monoclinic HfO₂(-111) chlorinated to 2.3 Cl/nm² at terminal sites and 6.9 Cl/nm² at bridging sites, reaction Cl* + Hf(NEtMe)4 → NEtMe* + HfCl(NEtMe)3 (Hf(NEtMe)4 = tetrakis(ethylmethylamido)hafnium), surface cell area 1.31 nm², p = 10 Pa by transition-state theory on rev-vdW-DF2//r2SCAN+rVV10 (remark: not checked against measurements; includes the strain of a crowded layer) → activation energy from the local Arrhenius slope for gaseous product desorption at 250 °C 0.61 eV, log10 k_des (k_des in s⁻¹) for the gaseous product at 250 °C 11.6
a-SiO₂ with a surface OH coverage of 4.1 per nm², reaction [C8H17O3P]H* + Ru(EtCp)2 → [C8H17O3P]Ru(EtCp)* + EtCpH (Ru(EtCp)2 = bis(ethylcyclopentadienyl)ruthenium) at a full inhibitor layer of octylphosphonic acid (bound by OctPO3H2 + OH* → PC8H18O3* + H2O; 4.1 per nm²), less one molecule per cell,, surface cell area 1.45 nm², p = 10 Pa by transition-state theory on rev-vdW-DF2//r2SCAN+rVV10 (remark: not checked against measurements; one patch of a glass that a learned potential made; the reference layer relaxed to a lower form; the separated products may be too high; the slab has a lower form; with estimated vibrations) → activation energy from the local Arrhenius slope for gaseous product desorption at 250 °C 1.44 eV, log10 k_des (k_des in s⁻¹) for the gaseous product at 250 °C 6.6
non-crystalline Si₃N₄ with 4.3 surface NH₂ and 4.3 surface NH per square nanometer, reaction C2H2N3* + H2O → triazole + OH* at a full inhibitor layer of 1,2,4-triazole (bound by triazole + NH2* → C2H2N3* + NH3; 3.4 per nm²), surface cell area 1.16 nm², p = 10 Pa by transition-state theory on rev-vdW-DF2//r2SCAN+rVV10 (remark: r2SCAN+rVV10 missed its lab check on layers' densities and losses; its edge-sharing tetrahedra may be unusually reactive; one patch of a glass that a learned potential made; the slab has a lower form) → activation energy from the local Arrhenius slope for gaseous product desorption at 250 °C 0.87 eV, log10 k_des (k_des in s⁻¹) for the gaseous product at 250 °C 8.4